Simulation summary

Task: estimate the Boltzmann equation in r2SCAN, with Be's mass set to 65.4 result for Zn<sub>3</sub>BeS<sub>4</sub> (R3m, #160) (temperature: 300, mass of: Be, mass: 65.4).
Answer: share of κ<sub>lat</sub> due to interband phonon tunnelling at 300 K (r2SCAN, Boltzmann equation, mass substitution on one element) 2.31 %, four-phonon contribution to the total scattering rate of heat-carrying phonons at 300 K with one element's mass modified (BTE, r2SCAN) 10.1 %, κ-weighted median phonon MFP at 300 K with mass substitution on one element (Boltzmann transport, r2SCAN meta-GGA) 102.3 nm, κ<sub>ph</sub>,a (300 K, r2SCAN BTE, modified mass for one atomic species) 13.68 W m-1 K-1, κ<sub>l</sub>,b (300 K, BTE, r2SCAN, mass substitution on one element) 13.68 W m-1 K-1 and r²SCAN Boltzmann transport lattice thermal conductivity κ<sub>lat</sub> along c at 300 K with an artificial mass for one element 15.86 W m-1 K-1

Q: What does Boltzmann equation in r2SCAN, with Y's mass set to 45 give for YScSiO5 (C2/c) (temperature: 300, mass of: Y, mass: 45.0)?
A: The share of κ<sub>lat</sub> due to interband phonon tunnelling at 300 K (r2SCAN, Boltzmann equation, mass substitution on one element) is 14.45 %, the four-phonon contribution to the total scattering rate of heat-carrying phonons at 300 K with one element's mass modified (BTE, r2SCAN) is 7.0 %, the κ-weighted median phonon MFP at 300 K with mass substitution on one element (Boltzmann transport, r2SCAN meta-GGA) is 29.5 nm, the κ<sub>ph</sub>,a (300 K, r2SCAN BTE, modified mass for one atomic species) is 4.66 W m-1 K-1, the κ<sub>l</sub>,b (300 K, BTE, r2SCAN, mass substitution on one element) is 4.91 W m-1 K-1 and the r²SCAN Boltzmann transport lattice thermal conductivity κ<sub>lat</sub> along c at 300 K with an artificial mass for one element is 4.61 W m-1 K-1.